First-principles data

| Compound | Space group | System | Theory | Remark | Formation energy [eV atom⁻¹] |
|---|---|---|---|---|---|
| orthorhombic CrTiHfN3 | Imm2, no. 44 | - | r2SCAN+rVV10 | doubtful: it includes the strain energy of another functional's geometry | -1.66 |
| orthorhombic Mo3FeCo2B3 | Amm2, no. 38 | - | GGA-PBE | doubtful: it includes the strain energy of another functional's geometry | -0.37 |
| rhombohedral thallium arsenic selenide | R3m, no. 160 | - | r²SCAN | - | -0.38 |
| hexagonal BaSrH3NO6 | P-6, no. 174 | - | PBE+D3(BJ) | - | -1.64 |
| rhombohedral ordered Ga0.5Al0.5P0.5Sb0.5 | R3m, no. 160 | - | revPBE | doubtful: it includes the strain energy of another functional's geometry | -0.24 |
| triclinic ordered GaAlSi0.25Ge0.75O5 | P1, no. 1 | - | r²SCAN | - | -2.47 |
| rhombohedral Sn2Si2Ge3C | R3m, no. 160 | - | PET-OMAD-S (machine-learned potential) | - | 0.26 |
| monoclinic Te2GeO6 | P2_1/c, no. 14 | - | GGA-PBEsol | - | -1.34 |
| PbSi3Ge2Sn2 | Fmm2 | - | PW91 | doubtful: it includes the strain energy of another functional's geometry | 0.20 |
| orthorhombic BaSrTiVO6 | Pmmm, no. 47 | - | WC | - | -3.19 |
| LaAu | Cmcm | - | revPBE | - | -0.79 |
| tetragonal TaCo2Ag | P4/mmm, no. 123 | - | optB86b-vdW | doubtful: it includes the strain energy of another functional's geometry | 0.06 |
| HfSeS | - | sheet | vdW-DF-cx | doubtful: it includes the strain energy of another functional's geometry | -1.47 |
| tetragonal FeCo2Ni | I-4m2, no. 119 | - | WC | doubtful: it includes the strain energy of another functional's geometry | -0.03 |
| orthorhombic NaLaHf2O6 | Imm2, no. 44 | - | SevenNet-0 (machine-learned potential) | - | -3.32 |
| hexagonal La2CoNi7Zn2 | P-6m2, no. 187 | - | GGA-PBE | doubtful: it includes the strain energy of another functional's geometry | -0.25 |